DFT results

HSE06 + SOC run on barium perchlorate (Ba(ClO4)2) (space group Fddd), electrons in the conduction band finished: highest power factor normalised by the relaxation time at room temperature = 15 ×10¹⁰ W/(m K² s), highest power factor normalised by the relaxation time at 600 K = 26 ×10¹⁰ W/(m K² s), highest power factor normalised by the relaxation time at 900 K = 31 ×10¹⁰ W/(m K² s)
DFT-r2SCAN run on BaCuF5 (space group Immm) (remark: without LO-TO splitting) finished: ω_max(Γ) = 653 cm^-1